According to r²SCAN ΔSCF on r²SCAN+rVV10 geometries, an F atom (bonded to 3 Hf of the surface) of reacted WF6 (split into F5W (on Hf and O) and F (on Hf)) on bare monoclinic HfO2(-111) (coverage 0.76 per nm²) (remark: its lab check passed, but had no case like this; other products may be lower) has a F 1s core-electron binding energy (CEBE) from the adsorbate-free substrate's vacuum level on a scale anchored to one measured line of 690.62 eV.

According to transition-state theory on RPBE with r²SCAN+rVV10's prefactor, a single Ru adatom on Cu(111) under 3% of biaxial compression (remark: not checked against measurements; only a scale, as the barrier is under 3 kT) has a jump rate per path along the easiest diffusion direction at 25 °C of 3.8e+11 s⁻¹, a jump rate per path along the easiest diffusion direction at 100 °C of 5.1e+11 s⁻¹, a jump rate per path along the easiest diffusion direction at 250 °C of 7e+11 s⁻¹ and a jump rate per path along the easiest diffusion direction at 400 °C of 8.3e+11 s⁻¹.

According to ωB97M-V//ωB97X-D3(BJ), the loss of Cl⁻ from InCl3(PH3) on gas-phase electron attachment to leave neutral InCl2(PH3) (remark: not checked against measurements) has a thermodynamic threshold (T = 0 K) of 0.35 eV.

At the ωB97M-V//ωB97X-D3(BJ) level, the gas-phase dissociation WOCl3⁻ → WCl3 + O⁻ (remark: not checked against measurements) shows a fragmentation energy at 0 K of 7.92 eV.

At the DFT-PBEsol level, N at the Σ3 symmetric tilt boundary with (112) boundary plane and [1-10] tilt axis in fcc Ir (A = 0.72 nm² per solute) (remark: the same calculation in r2SCAN missed its lab check) shows a ΔE_seg for the lowest-energy segregation site, bulk Ir interstitial reference (negative = attractive) of -0.83 eV.

According to PBE0-D3(BJ)/SMD//B3LYP-D4 with no outer waters, the aqueous conversion of [Zn(C3H6NO2)(H2O)4]⁺ (octahedral, singlet, ligand bound by 1 amine N and 1 carboxyl O) to [Zn(C3H6NO2)(H2O)3]⁺ (trigonal bipyramidal, singlet, ligand bound by 1 amine N and 1 carboxyl O) (balanced by liquid water; ligand, in any protonation state: L-alaninate) (remark: not checked against measurements) has a standard Gibbs free energy change at 25 °C of 1.9 kJ mol⁻¹.

At the ωB97M-V/SMD//B3LYP-D4 level, the intermediate in the aqueous cleavage of the Si-Si bond of Si(SiH3)3-SiH3 (a cluster model of silicon) by HF2⁻ (3 further explicit waters, etchant at 1 mol/L, associative path; at this point: adduct) shows a Wiberg bond order (WBO) of the silicon–silicon bond to the leaving group of 0.97, an intrinsic atomic orbital partial charge on the central silicon atom of 0.14 e, an IAO charge on the leaving Si of 0.39 e and a WBI(Si–F, new bond) of 0.21.

At the DFT-HSE06 level, H_i near the a-Al2O3/a-In3GaZn2O8 interface (site in a-Al2O3 at 0.2 Å from interface no. 2, bound to 1 O in the +1 state and to 1 Ga in the -1 state) (remark: one site in one model; the H stays a proton, with its electrons on the stack's own atoms; this method missed its lab check) shows a disproportionation energy U_eff for 2 D^q → D^(q+1) + D^(q−1), q = 0 of -2.56 eV.

At the r²SCAN-D4//PBE0-D3(BJ) level, the gas-phase reaction SiMe2(OMe)2 → SiHMe2(OMe) + HCHO (remark: not checked against measurements) shows a ΔH‡ (298 K), one step of 282.8 kJ mol⁻¹.

According to CCSD(T)//ωB97X-D3(BJ), the gas-phase electron-impact dissociative ionization MoCl2(NH2) + e⁻ → NH2⁺ + MoCl2 + 2e⁻ (remark: not checked against measurements) has a thermodynamic threshold (T = 0 K) of 14.82 eV.

According to r²SCAN+rVV10//rev-vdW-DF2, the Al-terminated Al3Ti(110) surface reaction Cp → cyclo[CCHCHCHCH] + H (all species adsorbed) (remark: not checked against measurements) has a reaction energy with each species adsorbed separately of 0.49 eV.

At the r²SCAN+rVV10 on rescaled rev-vdW-DF2 geometries level, P_Al in Al3Sc(111) (Al/Sc-terminated, site depth 2.5 Å) (remark: the same calculation in rev-vdW-DF2 missed its lab check on pure metals) shows a P-on-Al defect formation energy E_f (chemical potentials: gas-phase PH3 − 3/2 H2 for P, elemental solid for Al) of -0.44 eV and a segregation energy relative to the equivalent site 4.9 Å below the surface (negative if this site is favored) of -0.31 eV.

According to harmonic transition-state theory on optB88-vdW//rev-vdW-DF2, CHOH* → CH* + OH* on hex. MoSi2(10-11) (Si-term.) (remark: the same calculation in rev-vdW-DF2 missed its lab check on barriers) has a decadic logarithm of the forward rate coefficient in s⁻¹ at 200 °C of 9.9, a decadic logarithm of the forward rate coefficient in s⁻¹ at 300 °C of 10.4, a decadic logarithm of the forward rate coefficient in s⁻¹ at 400 °C of 10.8 and a lg(k_rev/s⁻¹) at 300 °C, site-normalised, unit coverages of -3.2.

According to r²SCAN+rVV10, perovskite CaTiO3 with 2 Nb for Ti and 1 Ca vacancy in 8 formula units (lowest arrangement found, stress-free, space group P1) (remark: not checked against measurements) has a maximum O displacement from the ideal position of 0.53 Å.

According to r²SCAN+rVV10, monoclinic (P21/c) HfO2 with Lu on 3.12% of the cation sites and Ta on 3.12% of the cation sites (stress-free, one quasi-random Hf30LuTaO64 cell) (remark: not checked against measurements) has a mean high-frequency relative permittivity of 4.60.

At the transition-state theory on HSE06-D3(BJ)//r²SCAN+rVV10 with a ωB97M-V cluster correction level, the etch step (*O)3SiF + HF(g) + MeOH(g) → (*O)2SiF2 + *OH + CH3OH(g) (HF breaking the Si-O back bond, with MeOH as the proton's relay) on hydroxylated (101) face of α-cristobalite (SiO2) bearing 4.9 Q³ silanols per nm² (1.63 nm² surface cell) (remark: r2SCAN+rVV10 missed its lab check on barriers; the products lie above the transition state) shows a log10 of the forward rate constant (s⁻¹) at 25 °C, starting from the adsorbed reactant of -14.7, a log10 of the forward rate constant (s⁻¹) at 250 °C, starting from the adsorbed reactant of -3.3 and a log10 of the forward rate constant (s⁻¹) at 600 °C, starting from the adsorbed reactant of 2.8.

According to r²SCAN-D4/SMD//B3LYP-D4, the aqueous cleavage of the Si-C bond of Si(OH)3-CH2SiH3 (a cluster model of SiC or SiCO) by F⁻ with NH4⁺ (associative route in 1 M pre-associated etchant with 3 extra explicit solvent waters) (remark: this method missed its lab check; the change with temperature is unreliable) has a log10 of the per-bond transition state theory rate in s⁻¹ at 80 °C with 1 M preformed etchant complex of -7.7.

At the DFT-r2SCAN level, interstitial O in amorphous In-Zn oxide (In:Zn = 5:1) (charge -1, with O bonded to Zn at 2.02 Å, Zn at 2.02 Å, In at 2.13 Å, In at 2.63 Å) (remark: a learned potential made the glass; a lower form of another sort isn't counted) shows a Bader charge on that O atom of -1.09 e.

At the optB88-vdW//rev-vdW-DF2 level, breakdown of Ru(CO)2* into Ru(CO)* and CO* on an Ru(0001) surface carrying a preadsorbed O layer of 11.8 atoms per nm² (surface cell area 1.02 nm²) (remark: the same calculation in rev-vdW-DF2 missed its lab check on clean surfaces' barriers; the barrier may be too high, as the path starts above the reactants' lowest state; the saddle has no imaginary mode on a rigid slab; the barrier may be too low, as DFT didn't follow the whole path) shows a barrier height from the adsorbed reactant to the transition state of 0.88 eV, an E_a of the reverse step, with the products adsorbed apart as the reference of 1.04 eV and a difference in gas-referenced transition-state energy between the covered and clean surfaces (covered − clean) of 1.69 eV.

At the DFT-r2SCAN level, a Ga atom (bonded to 4 O; 3.17 Å from the defect) at interstitial H (charge -1; as H on metal; nearest metals Ga at 1.5 Å, In at 3.0 Å, Ga at 3.2 Å, Ga at 3.4 Å and Ga at 3.5 Å) in InGaZnO4 (amorphous, low density, 4.75 g/cm³) (remark: such values missed their lab check; a learned potential made the glass; usually not the lowest form at this charge) shows a NQCC C_Q for Ga-71 of 23.6 MHz and a quadrupolar asymmetry parameter η_Q of 0.48.

At the PBE0-D3(BJ)//ωB97X-D3(BJ) level, the ionizing electron–Pt(C2H4)(CO)2 collision in the gas phase that yields the Pt(C2H4)(CO) cation, a neutral CO fragment and 2 free electrons (remark: not checked against measurements) shows a thermodynamic threshold (T = 0 K) of 9.80 eV.

According to r²SCAN-D4/SMD//B3LYP-D4, the aqueous reaction HF + Si(OH)3(C(SiH3)3) → SiF(OH)3 + SiH3(CH(SiH3)2) (undissociated molecules at 1 mol/L in pure water, no explicit solvent) (remark: checked against only a few measurements; the continuum hydrates HF too weakly) has a Δ_rG(25 °C) of -128.4 kJ mol⁻¹.

According to DFT-HSE06, an adatom of Cl on free-standing monolayer 2H-MoS2 (remark: such sites, shapes and spins missed their lab check) has a Δz of Cl above the outermost atomic plane (q = 0) of 2.41 Å, an atomic charge of Cl by Bader partitioning, total charge 0 of -0.30 e, a total spin magnetisation (q = -1) of 0.0 Bohr magnetons, a nearest-neighbor distance of the Cl atom (to S) in the -1 charge state of 3.03 Å, a Δz of Cl above the outermost atomic plane (q = -1) of 2.44 Å and an atomic charge of Cl by Bader partitioning, total charge -1 of -0.70 e.

At the RPBE level, the vacancy-chromium pair (Va_Ti–Cr_Ti) in C54 TiSi2 (#70) (in the lowest-lying minimum on its diffusion path) (remark: not checked against measurements) shows an on-site magnetic moment of the solute of 0.0 Bohr magnetons and a defect-induced change in total magnetic moment of 0.0 Bohr magnetons.